Task: estimate the r²SCAN result for Tm2Fe17C3 (R-3m).
Answer: local magnetic moment on Tm excluding 4f moments -0.11 Bohr magnetons and local magnetic moment on C excluding 4f moments -0.13 Bohr magnetons